DFT results

With HSE06, we obtain for Li2Au2SeS [C2/m] (-0.5% biaxial strain in the (010) plane) a computed minimum vertical band gap of 2.412 eV, an E(ε) − E(0) of 0.180 meV atom⁻¹ and a mean in-plane normal stress in the tension-positive convention of -0.217 GPa.
Calculations on ScTeCl [Pmmn] with PET-OMAD-S+D3(BJ) (machine-learned potential) (remark: without LO-TO splitting) yield a highest-frequency Γ mode without LO–TO splitting of 300 cm^-1.
With PBEsol, we obtain for FrMnBi [P4/nmm] a lowest optical phonon frequency at Γ (imaginary shown as negative) of 33.16 cm^-1.
With B1WC, we obtain for PbVO$_3$ [P2$_1$/m] a maximum atom-resolved spin moment of 1.006 Bohr magnetons.
With LDA, we obtain for MgCdPb$_2$O$_4$ [Pmm2] (remark: doubtful: it includes the strain energy of another functional's geometry) a heat of formation of -1.47 eV per atom.
With ωB97X, we obtain for ScTlF$_6$ [R$\bar{3}$] (constrained to the InTlF$_6$ lattice) a computed minimum vertical band gap of 11.54 eV.
With BEEF-vdW, we obtain for MoNiAg$_2$Al$_6$ [Amm2] (at 9 gigapascals) a density of electronic states g(E) within roughly 0.2 eV on either side of the Fermi level of 0.309 states/eV per atom.
With PBEsol+SOC, we obtain for FeNi$_9$Zn$_2$ [P4/mmm] a computed bandgap of 0.00 eV.
Calculations on GaIn$_5$N$_3$Sb$_3$ [Pmm2] with PBEsol yield a heat of formation of 0.11 eV per atom.
With r2SCAN+rVV10, we obtain for LaRuSn [P4/nmm] a density of electronic states g(E) within roughly 0.2 eV on either side of the Fermi level of 0.937 states/eV per atom.
Calculations on Cu$_2$MoCl$_6$ [R$\bar{3}$] (+1.5% equibiaxial strain in (0001), other strain components zero) with rev-vdW-DF2 yield a density of electronic states g(E) within roughly 0.2 eV on either side of the Fermi level of 0.502 states/eV per atom, a spin polarisation in the vicinity of the Fermi level of 99.99 %, a maximum atom-resolved spin moment of 1.755 Bohr magnetons, an E(ε) − E(0) of 1.329 meV atom⁻¹ and a mean in-plane normal stress in the tension-positive convention of 0.907 GPa.
With HSE06+D3(BJ), we obtain for C$_{10}$H$_{24}$P$_2$O$_4$ [C2/m] (at 2 gigapascals) a computed bandgap of 4.83 eV.